AlNdO3 perovskite (#167)
functional: hybrid DFT (HSE06)
lattice thermal conductivity in its best direction at 300 K by the Boltzmann equation in HSE06: 8.61 W/(m K)

Zn2SeS (#156), temperature: 300
functional: hybrid DFT (HSE06)
lattice thermal conductivity in its best direction at 300 K by the Boltzmann equation in HSE06: 16.95 W/(m K)
mean lattice thermal conductivity with one isotope of each element at 300 K by the Boltzmann equation in HSE06: 17.65 W/(m K)
share of the heat-carrying phonons' scattering that is by four-phonon collisions at 300 K by the Boltzmann equation in HSE06: 13.3 %
free path beyond which half of the heat is carried at 300 K by the Boltzmann equation in HSE06: 235.7 nm
lattice thermal conductivity along a at 300 K by the Boltzmann equation in HSE06: 16.95 W/(m K)
lattice thermal conductivity along b at 300 K by the Boltzmann equation in HSE06: 16.95 W/(m K)